Computed values

r²SCAN predicts that Fe3Pt4 in R3 has a D_calc of 15.81 g cm⁻³, a formation energy ΔE_cp relative to the most competing phases of 79 meV per atom, a cohesive energy of the solid of 5.49 eV atom⁻¹ and a density of states at the Fermi level of 0.69 per eV per atom. r²SCAN predicts that Li4O3 in Pnma has a D_calc of 1.99 g cm⁻³, a formation energy ΔE_cp relative to the most competing phases of 81 meV per atom and a cohesive energy of the solid of 3.76 eV atom⁻¹. r2SCAN+rVV10 predicts that Te5Zr2 in P63/mmc has a D_calc of 5.94 g cm⁻³, a formation energy ΔE_cp relative to the most competing phases of 203 meV per atom, a cohesive energy of the solid of 4.22 eV atom⁻¹ and a density of states at the Fermi level of 0.69 per eV per atom. r²SCAN predicts that AlBHfO5 in P21/c has a D_calc of 5.93 g cm⁻³, a formation energy ΔE_cp relative to the most competing phases of 72 meV per atom and a cohesive energy of the solid of 7.00 eV atom⁻¹.